Calculated properties

formula  case  method  remark  result
3C-silicon carbide  nitrogen at an interstitial site, N↑ − N↓ equivalent to 1 μB at q = +2 and 0 μB at q = +1  HISS  the spin is unsure; such values missed their lab check  relaxation energy (charge +2, from the geometry of charge +1) 0.56 eV; Huang Rhys factor (charge +2, from the geometry of charge +1) 7.7; effective phonon energy (charge +2, along the +2/+1 configuration coordinate) 68 meV; relaxation energy (charge +1, from the geometry of charge +2) 0.62 eV; Huang Rhys factor (charge +1, from the geometry of charge +2) 7.9; effective phonon energy (charge +1, along the +2/+1 configuration coordinate) 75 meV
alpha-alumina  arsenic at the aluminum position, N↑ − N↓ equivalent to 0 μB at q = 0 and 1 μB at q = -1  HISS  such values missed their lab check  relaxation energy (charge 0, from the geometry of charge -1) 2.18 eV; Huang Rhys factor (charge 0, from the geometry of charge -1) 66; effective phonon energy (charge 0, along the 0/-1 configuration coordinate) 29 meV; relaxation energy (charge -1, from the geometry of charge 0) 2.86 eV; Huang Rhys factor (charge -1, from the geometry of charge 0) 98; effective phonon energy (charge -1, along the 0/-1 configuration coordinate) 26 meV
m-hafnium oxide  magnesium at the hafnium position paired with an oxygen vacancy, at the O site with 3 Hf neighbors (average distance 2.08 Å), spin moment 0 μB in the +2 charge state and 1 μB in the +1 charge state  HISS  one charge is never the lowest (negative U); from an extrapolated curve; such values missed their lab check  relaxation energy (charge +2, from the geometry of charge +1) 3.56 eV
c-silicon  indium at a substitutional site paired with chromium at an interstitial site, N↑ − N↓ equivalent to 4 μB at q = +1 and 5 μB at q = 0  HSE06 hybrid DFT  such values missed their lab check  relaxation energy (charge +1, from the geometry of charge 0) 0.09 eV; Huang Rhys factor (charge +1, from the geometry of charge 0) 5.3; effective phonon energy (charge +1, along the +1/0 configuration coordinate) 17 meV; relaxation energy (charge 0, from the geometry of charge +1) 0.09 eV; Huang Rhys factor (charge 0, from the geometry of charge +1) 5.3; effective phonon energy (charge 0, along the +1/0 configuration coordinate) 17 meV